Calculated properties

near-interfacial V_O defect with one H atom added, a-HfO₂ on a-Al₂O₃, 5.5 Å from interface 1 on the amorphous HfO₂ side by TASK (remark: one site in one model; shallow levels aren't counted; the passivant doesn't stay bonded at the defect; includes a wider rearrangement of the stack) → thermodynamically stable charge state with EF at the valence band maximum of amorphous HfO₂ 3 e, most stable charge state when EF lies at the CBM of a-HfO₂ 1 e
Si-I, Bi–C defect pair (Bi_Si–C_Si), charge 0, spin 1/2, about C3v symmetry, nucleus: Si with 4 Si at 2.35 to 2.36 Å, 8.14 Å from the atom with the most spin, mean of 3 alike by PBEsol on HSE06 geometries (remark: the isotropic part lacks core polarization) → isotropic part of the ²⁹Si hyperfine tensor -17.7 MHz, ²⁹Si dipolar hyperfine coupling T (A∥ = a_iso + 2T) -1.05 MHz
amorphous In-Ga-Zn-O (In:Ga:Zn = 1:2:1), Ga atom (bonded to 4 O; to 5 O without the defect; 4.00 Å from the defect) at an O vacancy holding one H (charge -1; as H on metal; the missing O was bonded to 2 Ga and 1 Zn; nearest metals Ga at 1.4 Å, Ga at 2.1 Å, Zn at 2.6 Å, Ga at 2.9 Å and Ga at 3.1 Å) by DFT-r2SCAN (remark: not checked against measurements; a learned potential made the glass; it may ionize in a larger cell; metals trap two of the electrons, and in HSE06 such forms are almost never as stable as charge +1; without the cell's charged background, about 0.2 eV higher per unit of positive charge; with the core hole its sign may differ) → initial-state chemical shift of the Ga 1s binding energy from its mean in the defect-free film -0.07 eV, Ga 1s BE shift (initial state only, same atom, defective minus pristine) -0.10 eV
short-circuited W(110)/Hf₀.₅Zr₀.₅O₂(001)/W(110) capacitor with a polar Pca2_1 film, 8 cation planes thick, ordered alloy, bcc W strained to fit the film, single domain, polarization counted from cubic fluorite, with Ga in place of all the outermost cations and 1/2 O removed for each outermost cation at its top interface, polarized toward the top interface, at the interface that the polarization points away from by r2SCAN+rVV10 (remark: not checked against measurements; an interface reacted) → areal number density of film Hf to electrode W contacts 15.1 per nm², shortest Hf(film)–W(electrode) distance 2.94 Å, avg. contact length, film Hf to electrode W 3.52 Å
ordered Mg₀.₇₅Cd₀.₂₅Te (P4̄3m), Cd-site Zn, chemically ordered alloy by DD-RSH-CAM → nearest-neighbour distance dNN of Zn (neighbour: Te), charge +2 2.58 Å, Zn off-site displacement, q = +2 0.54 Å, nearest-neighbour distance dNN of Zn (neighbour: Te), charge 0 2.70 Å, Zn off-site displacement, q = 0 0.01 Å
Al (Fm3̄m), complex of substitutional Cu_Al with off-centre F_Al, 108-site supercell, pair separation 3.36 Å, lattice-site separation 4.88 Å, 2 common host neighbors, F coordinated by 3 Al by RPBE on rescaled r2SCAN geometries (remark: the same calculation in r2SCAN missed its lab check on indium's pairs in Cu and Ag; may include binding to the vacancy beside F; may not be converged with the k-mesh) → binding energy (positive for attraction) 0.004 eV
aqueous Zr-O scission with OH⁻ as the etching species (Zr(OH)₂F-OZr(OH)₃ cluster for ZrO₂), with 3 extra water molecules treated explicitly, 1 mol L⁻¹ etchant, via hydrolysis by LC-ωPBE-D3(BJ)/SMD//B3LYP-D4 (remark: this method missed its lab check; the change with temperature is unreliable; the metal has fewer neighbors than in many solids, so may react far more easily than its film; the metal may hold too few waters; ωB97M-V's barriers on metals are below measured ones; forms with a further bridge, which can be much lower, were left out) → decadic logarithm of the Eyring–Polanyi rate per bond in s⁻¹ at 80 °C with etchant at 1 mol dm⁻³ 5.0
(0001)-oriented β-Si₃N₄ covered by NH₂ and NH species at respective areal densities of 6.0 and 6.0 per nm², etch step (*N)Si(OH)3 + H2O(g) → *NH + Si(OH)4(g) (H2O breaking the last Si-N back bond, with a neighbouring group of the surface as the proton's relay; once the site has reacted with 2 H2O), 1.50 nm² slab model by transition-state theory on HSE06-D3(BJ)//r2SCAN+rVV10 with a ωB97M-V cluster correction (remark: r2SCAN+rVV10 missed its lab check on barriers; a lower path may exist) → base-10 logarithm of the reaction rate in s⁻¹ per unoccupied site, starting from the gaseous reactant at 1 Torr and 25 °C -17.8, base-10 logarithm of the reaction rate in s⁻¹ per unoccupied site, starting from the gaseous reactant at 1 Torr and 250 °C -8.0, base-10 logarithm of the reaction rate in s⁻¹ per unoccupied site, starting from the gaseous reactant at 1 Torr and 600 °C -2.7, log base 10 of the per-second reaction rate constant of the adsorbed species at 25 °C -15.3, log base 10 of the per-second reaction rate constant of the adsorbed species at 250 °C -2.0, log base 10 of the per-second reaction rate constant of the adsorbed species at 600 °C 5.1
bare Ir(111), band of the O-H stretch of weakly hydrogen-bonded OH bonded to two Ir (one mode per cell) at the reacting site after the step H2O → OH* + H* (H2O dissociates at a bond to H), 1.0 nm² cell by DFT-PBEsol (remark: such values missed their lab check in r2SCAN+rVV10; the product may have lower forms) → harmonic vibrational frequency 3412 cm^-1
2H-AlN, Al-site C, total magnetic moment 1 μB for q = +2 and 0 μB for q = +1 by DFT-r2SCAN (remark: one vibration describes it poorly; one charge would lose its carrier to a band; such barriers missed their lab check, and real ones can be far lower) → classical barrier to hole trapping by the defect in charge state +1, from configuration-coordinate curves 0.65 eV
HfZrO4 (Pc), Ga on Hf's site next to La on Zr's site, polar orthorhombic phase, Hf and Zr in alternate (001) planes, charge -2, atom: Ga with 6 O at 1.88 to 2.44 Å, part of the defect by DFT-r2SCAN → ground-state partial charge on gallium from Bader analysis 1.97 e
short-circuited capacitor of (001)-oriented monoclinic HfO₂ (space group P21/c) with (0001)-oriented ruthenium electrodes, 8 cation planes thick, clamped to the polar phase's lattice, twofold axis a along the polar phase's long axis, hcp Ru strained to fit the film, abrupt single-domain model by r2SCAN+rVV10 (remark: the same calculation in HSE06 missed its lab check; the electrode is strained by up to 6.4%) → mean electron SBH of the two contacts 1.46 eV, EF − E_VBM (mean of both interfaces) 3.17 eV
bare Rh(111) slab, surface Rh atom (bonded to 9 Rh, and to Cl of the adsorbate; level with the adsorbate-free surface's top heavy atom; one of 6 alike) beside reacted MoOCl4 (split into Cl2MoO (on Rh) and 2 × Cl (on Rh)), coverage 1.01 × 10¹⁴ cm⁻² by r2SCAN+rVV10 (remark: other products may be lower) → shortest Rh–Rh bond 2.63 Å, largest bond length d(Rh–Rh) 2.74 Å, r(Rh_surf–Cl_ads) 2.44 Å
Zn₂SnO₄ (P₄₁₂₂) with 3.12% of the Zn atoms replaced by Ce (7.7×10²⁰ cm⁻³), neutral periodic dopants (4 O neighbours), undoped r2SCAN lattice by DFT-r2SCAN (remark: not checked against measurements; the relaxation didn't fully converge) → Δ_SOC(EF − EC) for the undoped host with rigid bands at the same electron concentration n 0.000 eV
a 5-atom Mg cluster on monolayer 1T-HfS2, lowest heaped or upright form by r2SCAN+rVV10 → shortest intracluster Mg–Mg distance 2.99 Å, shortest interatomic distance to S in the surface 2.56 Å, Hirshfeld net spin population N↑ − N↓ of the cluster 0.0 μ_B, E_adh (vs. isolated cluster at its as-adsorbed geometry, positive if bound) 5.80 eV
ZB GaAs, As–As defect pair (As_Ga–As_Ga), charge +2, atom: As with 4 As at 2.47 to 2.51 Å, part of the defect by DFT-r2SCAN → ground-state partial charge on arsenic from Bader analysis 0.10 e, change in As Bader charge relative to the perfect crystal 0.77 e
polar o-phase (Pca21) HfO₂ (111) film with 10 layers of metal ions and vacuum on both sides, Ps along c, 1 × (OH⁻ on the + face, H⁺ on the − face) adsorbed per cell of area 45 Å² by PBEsol on r2SCAN+rVV10 geometries (remark: not checked against measurements) → E_surf (mean of both faces, relative to the crystal and free H2O at 0 K) 1.00 J/m2, ΔE vs. bulk m-phase (P21/c) and free H₂O at 0 K 200.0 meV per cation, parent bulk phase energy with the monoclinic (P21/c) bulk set to zero 60.0 meV per cation, reaction energy ΔE per +/− charge pair deposited on the surfaces of the adsorbate-free slab, with H₂O as reactant (negative if downhill) -3.400 eV
interstitial H close to the interface of Al₂O₃ on the In-terminated (001) surface of InP, 9.1 Å into the InP from interface 1, the upper cation-terminated (001) face of InP against Al2O3, bonded to 1 P at charge +1, bonded to 1 In at charge -1 by DFT-HSE06 (remark: one site in one model; its depth differs with its charge; this method missed its lab check) → effective correlation energy U for defect charge q = 0 -0.57 eV
short-circuited metal-ferroelectric-metal capacitor of P4mm PbTiO₃(001) with NbO₂-terminated SrNbO₃(001) as the metal, 17 cation planes thick, ending in PbO, cubic perovskite SrNbO3 strained to fit the film, started as one domain, polarity named as it started, planes counted from the interface that the polarization points away from by r2SCAN+rVV10 (remark: not checked against measurements; the film split into two opposed domains, so its polarization and field are only means; the relaxation didn't fully converge) → average cation charge from Bader analysis in cation layer 13 1.42 e, average cation charge from Bader analysis in cation layer 14 2.24 e, average cation charge from Bader analysis in cation layer 15 1.42 e, average cation charge from Bader analysis in cation layer 16 2.24 e, average cation charge from Bader analysis in cation layer 17 1.41 e
S on Si's site with added H near the interface of SiO2 on Si(001) (model 3), 3.7 Å into the Si from interface 1 by DFT-HSE06 (remark: one site in one model; not checked against measurements) → E_bind of H (isolated-atom reference, positive = stable against loss of the atom), same charge +1 with and without the atom 2.92 eV, E_bind of H (isolated-atom reference, positive = stable against loss of the atom), same charge 0 with and without the atom 2.43 eV, hydrogen binding energy referenced to the free atom for a Fermi level at the silicon valence band edge (positive when bound) 2.92 eV, Eb vs. free H atom (EF at Si midgap, positive if bound) 2.92 eV, dissociation energy to release a free H atom with the Fermi level at the CBM of Si (positive if bound) 2.49 eV
the reaction Hf(N(CH3)2)4* → Hf(CH3NCH2)(N(CH3)2)3* + H* on Si-terminated HfSi(210) (axes b < c < a) by harmonic transition-state theory on optB88-vdW//rev-vdW-DF2 (remark: the same calculation in rev-vdW-DF2 missed its lab check on barriers) → log10(k1/s⁻¹), forward step, T = 200 °C 4.9, log10(k1/s⁻¹), forward step, T = 300 °C 6.3, log10(k1/s⁻¹), forward step, T = 400 °C 7.3, common logarithm of the rate constant of the back reaction in s⁻¹ per site, at 300 °C and unit coverages 4.1, log₁₀ of the surface reaction probability per collision from the gas phase at 300 °C 0.0
W(110) + 0.9 Cl nm⁻² (terrace), etch step *WO + *Cl → WOCl(g) (the W is an adatom, and takes Cl from the terrace), A = 1.13 nm² per surface cell by RPBE//r2SCAN+rVV10 (remark: not checked against measurements; a higher saddle may lie on the way; the open-shell product is less sure; the saddle may be that of another motion) → max_(i<j) (Ej − Ei) along the reaction path, including desorption 5.30 eV
non-crystalline In-Ga oxide of metal composition In:Ga = 1:2, Ga atom (bonded to 4 O; 3.90 Å from the defect) at interstitial H (charge +1; as a hydroxyl; nearest metals Ga at 2.4 Å, In at 2.8 Å, Ga at 2.8 Å, In at 3.0 Å and Ga at 3.1 Å) by LAK on r2SCAN geometries (remark: such values missed their lab check; a learned potential made the glass) → nuclear quadrupole coupling constant C_Q of ⁷¹Ga 17.7 MHz
α-Al2O3 (R-3c), Mg on Al's site next to interstitial Cu, charge -1, spin 1/2, about C3 symmetry by DD-PBE0 on HSE06 geometries (remark: this charge is never the stable one) → integrated spin density summed over all Al sites 0.33 electrons, integrated spin density summed over all Cu sites 0.23 electrons, integrated spin density summed over all Mg sites 0.00 electrons, integrated spin density summed over all O sites 0.45 electrons
In at the coincidence interface of Cu(111) with Al-terminated wurtzite AlN(0001), one solute atom per 0.72 nm², matched at 13:9 surface cells, rotated by 13.9°, AlN strained by -2.2% and -2.2% by RPBE (remark: the same calculation in r2SCAN missed its lab check; an idealized interface, with no sites tried inside the AlN; the conductor would break within itself first; includes a transfer of charge that parted faces wouldn't have) → Rice-Wang change in work of separation per solute atom, solute on the AlN fracture surface (negative if embrittling) -0.67 eV
diamond-cubic Ge (Fd3̄m), substitutional Cu atom, at the measured lattice, charge 0, spin 1/2, about Cs symmetry, nucleus: Ge with 4 Ge at 2.45 to 2.46 Å, 3.99 Å from the atom with the most spin, mean of 2 alike by DFT-HSE06 (remark: probably depends on the cell's size; sensitive to the k-mesh) → spin density integrated over the atom's Voronoi cell 0.040 electrons, PAW-sphere s spin population of the atom 0.002 electrons, p-orbital spin population in the atom's PAW sphere 0.021 electrons, d-orbital spin population in the atom's PAW sphere 0.002 electrons
amorphous In-Ga-Zn-O (In:Ga:Zn = 2:3:1), O atom (bonded to 1 In and 2 Ga; 3.08 Å from the defect) at an O vacancy holding one H (charge +1; as H on metal; the missing O was bonded to 1 In and 2 Ga; nearest metals Ga at 1.8 Å, In at 1.9 Å, Ga at 2.8 Å, Ga at 3.3 Å and Ga at 3.4 Å) by LAK on r2SCAN geometries (remark: such values missed their lab check; a learned potential made the glass) → ¹⁷O QCC (C_Q) 4.83 MHz
hydroxylated wurtzite ZnO(0001) with 5.6×10¹⁴ cm⁻² bridging OH groups, reaction O-Sn(iPr)(NMe2)2* + H2O → O-Sn(iPr)(NMe2)(OH)* + HNMe2 (co-reactant's ligand exchange; following O-H* + Sn(iPr)(NMe2)3 → O-Sn(iPr)(NMe2)2* + HNMe2; the grafted Sn is bonded to one O and one OH of the surface), lateral cell area of 1.08 nm² by transition-state theory on HSE06-D3(BJ)//r2SCAN+rVV10 (remark: r2SCAN+rVV10 missed its lab check on barriers; a higher saddle may lie on the way; a lower path may exist; the barrier may be largely the molecule's release from another site; the polar slab has an unscreened field) → log₁₀ of the rate of crossing the barrier from the gas, per free site, in s⁻¹, at p = 1 Torr and T = 300 °C 1.5, log₁₀ of the rate of crossing the barrier from the gas, per free site, in s⁻¹, at p = 1 Torr and T = 400 °C 1.6, log10[k(100 °C)/s⁻¹], starting from the adsorbed state -2.0, log10[k(200 °C)/s⁻¹], starting from the adsorbed state 1.3, log10[k(300 °C)/s⁻¹], starting from the adsorbed state 3.4, log10[k(400 °C)/s⁻¹], starting from the adsorbed state 5.0
aqueous-phase reaction of HF₂⁻ with Si(SiH₃)F₂-SiH₃ (Si cluster model) that breaks the Si-Si bond, plus 6 explicit H2O, etchant conc. 1 M, proceeding associatively by B3LYP-D4/C-PCM (remark: this method missed its lab check; rough, as its top isn't a saddle; B3LYP-D4 and ωB97M-V disagree, so the saddle may be misplaced) → Gibbs free energy increase at 25 °C between the two points that define the ωB97M-V barrier 75.2 kJ/mol
Si₃Ge (space group P-4m2) with substitutional P occupying 1.04% of the Si sublattice (3.8×10²⁰ atoms/cm³), ordered alloy, neutral dopant array, 4 Si nearest neighbours, unrelaxed cell (undoped r2SCAN lattice), site symmetry -42m, SOC off by LAK on r2SCAN geometries (remark: not checked against measurements; another form is close in energy, and other methods may prefer it; the sampled k-points may miss some valleys) → EF − EC (undoped host with the same number of electrons in jellium) 0.266 eV
a-SiO₂ terminated by OH at an areal density of 4.1 nm⁻², band of the C-H stretch of CH bonded to two C and Hf (5 modes per cell) at the reacting site after the step O-H* + (O)2Hf(C5H5)(NMe2)* → (O)3Hf(C5H5)* + HNMe2 (earlier: HfCp(NMe2)3 binds at O-H and loses NMe2 as HNMe2, then the grafted group loses NMe2 as HNMe2 to another O-H), A_cell = 1.5 nm² by DFT-PBEsol (remark: not checked against measurements; one small patch, and a learned potential made the glass; the product may have lower forms; rough, from few k-points) → in-plane infrared intensity Ix + Iy per cell 8.0 km/mol
α-quartz GeO₂, O-site S, μ_tot(q = +2) = 0 μB, μ_tot(q = +1) = 1 μB, q = +1 in a metastable atomic configuration by DFT-HSE06 (remark: it has rearranged away from the named sites; the same atoms are lower as another defect; such values missed their lab check) → emission FWHM at 0 K for hole capture in charge state +1 0.46 eV